First-principles data

polar o-phase (Pca21) Hf0.5Zr0.5O2 (010) film with 2 layers of metal ions and vacuum on both sides, polar axis c, Hf and Zr in alternate planes, with 2 H2O taken up on each face per 27 Å² cell by one-shot HSE06 on r2SCAN+rVV10 orbitals and geometries (remark: not checked against measurements; sensitive to the arrangement of H; the k-mesh can miss a band edge) → ionisation energy (mean of both faces) 8.01 eV, electron affinity (mean of both faces) 1.56 eV, computed band gap (counting any surface states) 6.45 eV
m-HfO2 (100) slab in vacuum (P21/c, 6 cation layers), with 2 × (O replaced by NH) on each face per 27 Å² cell by r2SCAN+rVV10 (remark: not checked against measurements; sensitive to the arrangement of H; the k-mesh can miss a band edge) → ionisation energy (mean of both faces) 5.79 eV, electron affinity (mean of both faces) 1.79 eV, computed band gap (counting any surface states) 4.00 eV
t-ZrO2 (100) slab in vacuum (P42/nmc, 8 cation layers), indexed on a 3.6 × 3.6 × 5.2 Å cell, 1×2 cell, bare by one-shot HSE06 on r2SCAN+rVV10 orbitals and geometries (remark: this method missed its lab check; it may have no barrier to the lower form; only metastable; the k-mesh can miss a band edge) → ionisation energy (from the bulk band edge, face with the higher vacuum level) 7.81 eV, ionisation energy (from the bulk band edge, face with the lower vacuum level) 7.39 eV